Within PBEsol+DMFT, vanadium on the molybdenum site in NiCo<sub>2</sub>Mo [I-4m2] (1 in 9) is found to have a maximum PM-phase persistent d-shell moment of 0.443 μB and a maximum short-time (τ = 0) d-shell moment of 1.867 μB.
A neutral Sb-on-Pd antisite (4-fold site) in Ca2TiPd3Sb4 [P-4m2] (30-atom cell) was studied in PBEsol+DMFT, where its maximum PM-phase persistent d-shell moment equals 0.315 μB and its maximum short-time (τ = 0) d-shell moment equals 1.692 μB.
Within PBEsol+DMFT, Al<sub>4</sub>Fe<sub>5</sub>Si [P4/mmm] is found to have a maximum PM-phase persistent d-shell moment of 0.561 μB and a maximum short-time (τ = 0) d-shell moment of 1.712 μB.
Within PBEsol+DMFT, Ni<sub>2</sub>Pt<sub>2</sub>Pd<sub>2</sub>Fe<sub>3</sub> [Cm] is found to have a maximum PM-phase persistent d-shell moment of 2.807 μB and a maximum short-time (τ = 0) d-shell moment of 2.959 μB.